First-principles data

gaseous CFClBr2, name: dibromochlorofluoromethane by B2GP-PLYP-D3(BJ)//ωB97X-D3(BJ) -> vertical IE 10.67 eV
gaseous RhCp(CO)2, name: dicarbonyl(cyclopentadienyl)rhodium by B2GP-PLYP-D3(BJ)//ωB97X-D3(BJ) (remark: not checked against measurements) -> vertical IE 7.67 eV, adiabatic IE 7.54 eV, adiabatic electron affinity EA_ad 0.64 eV, vertical electron detachment energy of the anion 1.48 eV
gaseous TeHPh, name: hydrido(phenyl)tellurium by PBE0-D3(BJ)//ωB97X-D3(BJ) (remark: not checked against measurements) -> vertical IE 8.22 eV, adiabatic IE 7.73 eV
gaseous Mo(EtCp)(NO), name: (ethylcyclopentadienyl)(nitrosyl)molybdenum by B2GP-PLYP-D3(BJ)//ωB97X-D3(BJ) (remark: not checked against measurements; a ground state's spin is unsure; spin-contaminated) -> vertical IE 6.41 eV, adiabatic IE 6.15 eV, E(neutral) − E(anion) with both at the neutral equilibrium geometry 1.10 eV, adiabatic electron affinity EA_ad 1.40 eV
gaseous CuCl(py), name: chloro(pyridine)copper by ωB97M-V//ωB97X-D3(BJ) (remark: not checked against measurements; the double hybrid and the other functionals disagree) -> vertical IE 8.54 eV, adiabatic IE 8.46 eV
gaseous ZrCl3(dmp), name: trichloro(3-dimethylaminopropyl)zirconium by ωB97M-V//ωB97X-D3(BJ) (remark: not checked against measurements) -> vertical IE 9.18 eV, adiabatic IE 7.98 eV, E(neutral) − E(anion) with both at the neutral equilibrium geometry 0.42 eV, adiabatic electron affinity EA_ad 0.92 eV, vertical electron detachment energy of the anion 1.28 eV
gaseous GeFI, name: fluoroiodogermylene by B2GP-PLYP-D3(BJ)//ωB97X-D3(BJ) -> vertical IE 9.73 eV
gaseous InHCl2, name: dichlorohydridoindium by CCSD(T)//ωB97X-D3(BJ) (remark: not checked against measurements) -> vertical IE 11.41 eV, adiabatic IE 10.62 eV, E(neutral) − E(anion) with both at the neutral equilibrium geometry 0.44 eV, adiabatic electron affinity EA_ad 1.70 eV, vertical electron detachment energy of the anion 2.74 eV
gaseous MoMe5, name: pentamethylmolybdenum by PBE0-D3(BJ)//ωB97X-D3(BJ) (remark: not checked against measurements) -> vertical IE 7.06 eV, adiabatic IP (cation undergoes rearrangement) 6.39 eV, E(neutral) − E(anion) with both at the neutral equilibrium geometry 0.13 eV, adiabatic electron affinity EA_ad 1.07 eV, vertical electron detachment energy of the anion 2.22 eV
gaseous Ir(PF3), name: (trifluorophosphine)iridium by r2SCAN-D4//ωB97X-D3(BJ) (remark: not checked against measurements) -> vertical IE 8.52 eV, adiabatic IE 8.31 eV
gaseous WO(OH), name: hydroxooxotungsten by r2SCAN-D4//ωB97X-D3(BJ) (remark: not checked against measurements) -> vertical IE 8.77 eV, adiabatic IE 8.01 eV, E(neutral) − E(anion) with both at the neutral equilibrium geometry 1.08 eV
gaseous iPrOH, name: isopropanol by B2GP-PLYP-D3(BJ)//ωB97X-D3(BJ) -> vertical IE 10.53 eV, adiabatic IE 9.87 eV
gaseous InMe(tBu), name: (tert-butyl)(methyl)indium by B2GP-PLYP-D3(BJ)//ωB97X-D3(BJ) (remark: not checked against measurements) -> vertical IE 6.49 eV, adiabatic IE 5.61 eV, E(neutral) − E(anion) with both at the neutral equilibrium geometry 0.97 eV, adiabatic electron affinity EA_ad 1.35 eV, vertical electron detachment energy of the anion 1.54 eV
gaseous AcOMe, name: methyl acetate by PBE0-D3(BJ)//ωB97X-D3(BJ) -> vertical IE 10.31 eV, adiabatic IE 9.93 eV
gaseous SeHBr, name: bromohydridoselenium by r2SCAN-D4//ωB97X-D3(BJ) (remark: not checked against measurements) -> vertical IE 9.16 eV, adiabatic IE 9.12 eV, E(neutral) − E(anion) with both at the neutral equilibrium geometry 0.78 eV, adiabatic electron affinity EA_ad 1.99 eV, vertical electron detachment energy of the anion 3.03 eV
gaseous P(O)H2, name: dihydridooxophosphorus by CCSD(T)//ωB97X-D3(BJ) (remark: not checked against measurements) -> vertical IE 9.63 eV, adiabatic IE 8.85 eV, E(neutral) − E(anion) with both at the neutral equilibrium geometry 1.39 eV, adiabatic electron affinity EA_ad 1.86 eV, vertical electron detachment energy of the anion 2.18 eV